{"formula": "UCu4Ag intermetallic", "sg": "#216", "xc": "r²SCAN", "average net Bader charge per U atom [e]": 1.44, "average net Bader charge per Cu atom [e]": -0.26, "average net Bader charge per Ag atom [e]": -0.38}
{"formula": "Co5Ir2 intermetallic", "sg": "#12", "xc": "r²SCAN", "average net Bader charge per Co atom [e]": 0.31, "average net Bader charge per Ir atom [e]": -0.76}
{"formula": "C6H4CrErNO6", "sg": "#19", "xc": "r2SCAN+rVV10", "average net Bader charge per N atom [e]": -1.33, "average net Bader charge per H atom [e]": 0.10, "average net Bader charge per Er atom [e]": 2.29, "average net Bader charge per Cr atom [e]": 2.20, "average net Bader charge per C atom [e]": 0.46, "average net Bader charge per O atom [e]": -1.06}
{"formula": "lithium iridium antimonide LiIrSb", "sg": "#129", "xc": "r²SCAN", "average net Bader charge per Li atom [e]": 0.87, "average net Bader charge per Ir atom [e]": -0.95, "average net Bader charge per Sb atom [e]": 0.08}
{"formula": "bismuth antimonate", "sg": "#63", "xc": "r²SCAN", "average net Bader charge per Bi atom [e]": 2.03, "average net Bader charge per Sb atom [e]": 3.19, "average net Bader charge per O atom [e]": -1.30}
{"formula": "Sr2CaZn intermetallic", "sg": "#139", "xc": "r²SCAN", "average net Bader charge per Sr atom [e]": 0.71, "average net Bader charge per Ca atom [e]": 0.51, "average net Bader charge per Zn atom [e]": -1.88}
{"formula": "SmZn12 intermetallic", "sg": "#139", "xc": "r²SCAN", "average net Bader charge per Sm atom [e]": 1.43, "average net Bader charge per Zn atom [e]": -0.12}
{"formula": "Hf3Nb3Ru10B4", "sg": "Amm2", "xc": "r²SCAN", "average net Bader charge per Hf atom [e]": 1.75, "average net Bader charge per Nb atom [e]": 1.28, "average net Bader charge per Ru atom [e]": -0.78, "average net Bader charge per B atom [e]": -0.33}
{"formula": "Nd4Mg3Co2 intermetallic", "sg": "#10", "xc": "r²SCAN", "average net Bader charge per Nd atom [e]": 0.89, "average net Bader charge per Mg atom [e]": -0.07, "average net Bader charge per Co atom [e]": -1.68}
{"formula": "Ca12Al14O33", "sg": "I-4", "xc": "r²SCAN", "average net Bader charge per Ca atom [e]": 1.61, "average net Bader charge per Al atom [e]": 2.56, "average net Bader charge per O atom [e]": -1.67}
{"formula": "Pd6Ag2Au intermetallic", "sg": "#69", "xc": "r²SCAN", "average net Bader charge per Pd atom [e]": -0.03, "average net Bader charge per Ag atom [e]": 0.18, "average net Bader charge per Au atom [e]": -0.19}
{"formula": "rubidium lutetium scandium sulfide Rb2LuScS4", "sg": "#164", "xc": "r2SCAN+rVV10", "average net Bader charge per Rb atom [e]": 0.79, "average net Bader charge per Lu atom [e]": 1.99, "average net Bader charge per Sc atom [e]": 1.90, "average net Bader charge per S atom [e]": -1.37}
{"formula": "V13Mn2 intermetallic", "sg": "#2", "xc": "r²SCAN", "average net Bader charge per V atom [e]": 0.16, "average net Bader charge per Mn atom [e]": -1.06}
{"formula": "rubidium chromium arsenide Rb2CrAs2", "sg": "#72", "xc": "r2SCAN+rVV10", "average net Bader charge per Rb atom [e]": 0.76, "average net Bader charge per Cr atom [e]": 0.88, "average net Bader charge per As atom [e]": -1.20}
{"formula": "Ag3Zn5 intermetallic", "sg": "#65", "xc": "r²SCAN", "average net Bader charge per Ag atom [e]": -0.31, "average net Bader charge per Zn atom [e]": 0.19}
{"formula": "ditantalum silicide", "sg": "#62", "xc": "r²SCAN", "average net Bader charge per Ta atom [e]": 0.70, "average net Bader charge per Si atom [e]": -1.41}
{"formula": "ordered W0.5Mo0.5Cr7", "sg": "#123", "xc": "r²SCAN", "average net Bader charge per W atom [e]": -0.78, "average net Bader charge per Mo atom [e]": -0.49, "average net Bader charge per Cr atom [e]": 0.09}
{"formula": "ScMgPdAl intermetallic", "sg": "#216", "xc": "r²SCAN", "average net Bader charge per Sc atom [e]": 1.39, "average net Bader charge per Mg atom [e]": 1.48, "average net Bader charge per Pd atom [e]": -2.57, "average net Bader charge per Al atom [e]": -0.30}
{"formula": "Ba2Mg3Ga intermetallic", "sg": "#166", "xc": "r²SCAN", "average net Bader charge per Ba atom [e]": 0.94, "average net Bader charge per Mg atom [e]": -0.03, "average net Bader charge per Ga atom [e]": -1.81}
{"formula": "nickel palladium rhodium sulfide NiPdRhS4", "sg": "#74", "xc": "r²SCAN", "average net Bader charge per Ni atom [e]": 0.72, "average net Bader charge per Pd atom [e]": 0.33, "average net Bader charge per Rh atom [e]": 0.59, "average net Bader charge per S atom [e]": -0.41}
{"formula": "Li2CoRh2O6", "sg": "C2/m", "xc": "r2SCAN+U", "average net Bader charge per Li atom [e]": 0.91, "average net Bader charge per Co atom [e]": 1.48, "average net Bader charge per Rh atom [e]": 1.44, "average net Bader charge per O atom [e]": -1.03}
{"formula": "Pd8SnBi2 intermetallic", "sg": "#71", "xc": "r²SCAN", "average net Bader charge per Pd atom [e]": -0.25, "average net Bader charge per Sn atom [e]": 0.84, "average net Bader charge per Bi atom [e]": 0.58}
{"formula": "NbCrMn", "sg": "Imma", "xc": "r²SCAN", "average net Bader charge per Nb atom [e]": 0.75, "average net Bader charge per Cr atom [e]": -0.25, "average net Bader charge per Mn atom [e]": -0.50}
{"formula": "Y3Pd2Cu intermetallic", "sg": "#11", "xc": "r²SCAN", "average net Bader charge per Y atom [e]": 1.60, "average net Bader charge per Pd atom [e]": -1.76, "average net Bader charge per Cu atom [e]": -1.28}